First-principles data

With PBEsol, we obtain for the (100) surface of BaCdAsF (P4/nmm) (8.8 Å film) an EA of 2.60 eV.
With LDA, we obtain for neutral P$_{\mathrm{As}}$ (site 1 of 2) in Ga$_{4}$P$_{3}$As (R3m) (48-atom supercell, elemental reference states) (remark: doubtful: it includes the strain energy of another functional's geometry) a ΔE$_{f}$ of -0.17 eV.
With r²SCAN, we obtain for Pb$_{\mathrm{In}}$ (site 1 of 4) in In$_{4}$Al$_{3}$As$_{6}$Sb (Cm) (1/12 substitution) an energy of substitution of 1.50 eV.
Calculations on a (11$\bar{2}$0)-oriented NaSe surface (P6$_{3}$/mmc) (slab thickness = 9.3 Å) with r²SCAN yield an E$_{surf}$ of 0.39 J m-2.
With PBEsol, we obtain for Zn2GeSi2O8 (C2/m) a B$_{0}$ of 171 GPa.
Calculations on a (010)-oriented LaRuSi$_{2}$ surface (P2$_{1}$/m) (slab thickness = 10.2 Å) with vdW-DF2 yield a density of states within about 0.2 eV of the Fermi energy of 0.543 states/eV per atom.
With r²SCAN, we obtain for Ta$_{2}$Hf$_{2}$C$_{3}$ (C2/m) a mass per unit volume of 13.59 g/cm^3, a ⟨d$_{NN}$⟩ of 2.183 Å and a mean Hf–neighbor distance (4 nearest neighbors) of 2.263 Å.
With HSE06, we obtain for a (101)-oriented Hg$_{2}$SiTe$_{4}$ surface (I$\bar{4}$2m) (slab thickness = 16.7 Å) an EA of 4.00 eV.
Calculations on a (100)-oriented In$_{2}$AlAs$_{2}$Sb surface (I$\bar{4}$m2) (slab thickness = 10.8 Å) with PBEsol yield an EA of 4.24 eV.
Calculations on neutral Se$_{\mathrm{S}}$ (site 2 of 3) in a sheet of NbWS$_{3}$Se (supercell of 36 atoms) with HISS (remark: doubtful: the cells may be in different spin or electronic states, so their differences needn't come from the stated change) yield a density of states within about 0.4 eV of the Fermi energy of 0.231 states/eV per atom.
Calculations on In substituting for Al in AgZn2AlTe4 (I-42m) (1 in 4) with SevenNet-l3i5 (machine-learned potential) yield an energy of substitution of 0.40 eV.
Calculations on B$_{2}$AsP (P$\bar{4}$m2) with GFN1-xTB (tight binding) yield a volume per atom of 12.5 Å^3/atom.